Simulation summary

| Formula | Method | Remark | Single-step enthalpy barrier at 298 K from separated reactants [kJ/mol] | Single-step activation entropy from isolated reactants at T = 298 K, p = 1 bar [J/(mol K)] |
|---|---|---|---|---|
| gas-phase reaction HfF4 + H2O → HfF3(OH) + HF | PBE0-D3(BJ) | not checked against measurements; the saddle lies below the separated products; the barrier from the reactants' complex may be much higher | 1.1 | -129 |